non-crystalline InGaZnO4 formed by cooling at 3 kelvin per picosecond, Zn atom (bonded to 4 O; 3.09 Å from the defect) at an O vacancy (charge +2; the missing O was bonded to 1 In and 2 Ga; nearest metals Ga at 2.4 Å, Zn at 2.7 Å, Ga at 2.7 Å, In at 2.8 Å and Zn at 2.8 Å)
functional: HSE06 on r2SCAN geometries
remark: such values missed their lab check; a learned potential made the glass
⁶⁷Zn NMR quadrupolar coupling parameter C_Q: 33.8 MHz

amorphous In-Ga-Zn-O (In:Ga:Zn = 2:1:1), Zn atom (bonded to 4 O; 3.98 Å from the defect) at an O vacancy (charge +2; the missing O was bonded to 1 In, 1 Ga and 2 Zn; nearest metals Zn at 1.9 Å, In at 2.4 Å, Zn at 2.8 Å, Ga at 2.8 Å and Ga at 3.6 Å)
functional: r2SCAN
remark: such values missed their lab check; a learned potential made the glass; includes a lasting rearrangement of the glass
⁶⁷Zn NMR quadrupolar coupling parameter C_Q: 12.8 MHz
η (EFG): 0.45

amorphous InZnO_x (In/Zn = 1/5), Zn atom (bonded to 4 O at 1.96 to 2.09 Å), quenched sample no. 2, free of defects
functional: r2SCAN
remark: such values missed their lab check; a learned potential made the glass
⁶⁷Zn NMR quadrupolar coupling parameter C_Q: 19.3 MHz
η (EFG): 0.43

amorphous GaZnO_x (Ga/Zn = 1/5), Zn atom (bonded to 4 O; 2.60 Å from the defect) at interstitial H (charge +1; as a hydroxyl; nearest metals Zn at 2.6 Å, Zn at 2.7 Å, Zn at 2.8 Å, Zn at 3.0 Å and Zn at 3.0 Å)
functional: HSE06 on r2SCAN geometries
remark: such values missed their lab check; a learned potential made the glass; includes a lasting rearrangement of the glass
⁶⁷Zn NMR quadrupolar coupling parameter C_Q: -23.5 MHz

amorphous GaZnO_x (Ga/Zn = 1/1), Zn atom (neighbours O at 1.99, 2.05, 2.06 and 2.21 Å; H at 1.72 Å; nearest metal Zn at 2.91 Å; 1.72 Å from the defect) at interstitial H (charge -1; as H on metal; nearest metals Zn at 1.7 Å, Zn at 1.8 Å, Ga at 2.5 Å, Zn at 3.1 Å and Ga at 3.3 Å)
functional: LAK on r2SCAN geometries
remark: such values missed their lab check; a learned potential made the glass; usually not the lowest form at this charge
⁶⁷Zn NMR quadrupolar coupling parameter C_Q: 24.5 MHz
η (EFG): 0.11

amorphous In-Ga-Zn-O (In:Ga:Zn = 1:3:6), Zn atom (bonded to 4 O at 1.91 to 2.11 Å), quenched sample no. 2, free of defects
functional: r2SCAN with semicore states
remark: such values missed their lab check; a learned potential made the glass; the sign means little, as η is near 1
⁶⁷Zn NMR quadrupolar coupling parameter C_Q: -19.4 MHz

amorphous InZnO_x (In/Zn = 1/3), Zn atom (bonded to 4 O; 2.81 Å from the defect) at an O vacancy (charge +2; the missing O was bonded to 4 Zn; nearest metals Zn at 2.4 Å, Zn at 2.5 Å, Zn at 2.5 Å, Zn at 2.6 Å and Zn at 2.8 Å)
functional: LAK on r2SCAN geometries
remark: such values missed their lab check; a learned potential made the glass; the sign means little, as η is near 1
⁶⁷Zn NMR quadrupolar coupling parameter C_Q: -21.2 MHz